DFT results

germanium(IV) selenide in P4_12_12, no. 92
functional: r2SCAN
conduction-band effective mass: 0.57 m₀

selenium(VI) oxide in Cmcm, no. 63
functional: r2SCAN
conduction-band effective mass: 0.76 m₀

orthorhombic BaCu2Se2
functional: PBEsol
conduction-band effective mass: 0.15 m₀

Sr2SiGeH12 in R-3m
functional: HSE06
conduction-band effective mass: 0.31 m₀

MgCd4S4Te in I-4m2, no. 119
functional: PBEsol
conduction-band effective mass: 0.12 m₀

NaSr4Ta3O12 in Im-3m, no. 229
functional: HSE06
conduction-band effective mass: 0.73 m₀

copper(I) orthovanadate in P-3m1, no. 164
functional: rev-vdW-DF2
remark: doubtful
conduction-band effective mass: 4.18 m₀

Pb7STe6 in C2/m, no. 12, (001) in-plane biaxial strain of +1%, no out-of-plane cell relaxation
functional: r2SCAN
conduction-band effective mass: 0.21 m₀

Lu2AlNbO7 in Cm, no. 8
functional: SCAN
remark: doubtful
conduction-band effective mass: 2.65 m₀

LiLaTe2 in R-3m, no. 166
functional: AM05
conduction-band effective mass: 0.38 m₀

NaBaHgBi in F-43m, no. 216
functional: MS2
remark: doubtful
conduction-band effective mass: 0.16 m₀

Rb3SbSeTe3 in R3m, no. 160
functional: TASK
conduction-band effective mass: 0.74 m₀

gallia in Pnma, no. 62, uniaxially strained by +2.25% along [100]
functional: rev-vdW-DF2
conduction-band effective mass: 0.23 m₀
measured: Ga2O3 (β, C2/m): electron mass = 0.28 m_e (isotropic average, n-type, optical Hall effect)

hexagonal strontium nickelate, +2.4% isotropic strain within the (11-20) plane
functional: r2SCAN
remark: doubtful
conduction-band effective mass: 1.45 m₀

Pb4HgSe5 in R-3m, no. 166
functional: r2SCAN
remark: doubtful
conduction-band effective mass: 0.25 m₀

C7H4Cl2O in P2_1, no. 4, (001) in-plane biaxial strain of +3%, no out-of-plane cell relaxation
functional: rVV10
conduction-band effective mass: 3.38 m₀

C12H12CrO6 in R3, no. 146, under 1.5 GPa pressure
functional: rVV10
remark: doubtful: two programs disagree under rVV10
conduction-band effective mass: 3.60 m₀

Mg6SeS2Te3 in P31m, no. 157, +1% isotropic strain within the (0001) plane
functional: HSE06
conduction-band effective mass: 0.24 m₀

LaYO2Te in I4mm, -2.4% biaxial strain in the (001) plane, other dimensions held
functional: r²SCAN+rVV10
conduction-band effective mass: 5.48 m₀

Zn4P6N12S in I-43m, no. 217, uniaxially strained by -4.5% along [111]
functional: HSE06
conduction-band effective mass: 1.04 m₀

Mg2CdCl6 in C2/m, no. 12
functional: HSE06+D3
conduction-band effective mass: 0.49 m₀

ZrGeSiN4 in Imma, no. 74, -0.5% isotropic strain within the (001) plane
functional: PBEsol
conduction-band effective mass: 0.36 m₀

CaB2O3F2 in P31m
functional: PBEsol
conduction-band effective mass: 0.62 m₀

In2PbCl2Br2 in C2/m, no. 12, (001) in-plane biaxial strain of +2.4%, no out-of-plane cell relaxation
functional: r²SCAN+rVV10
conduction-band effective mass: 0.60 m₀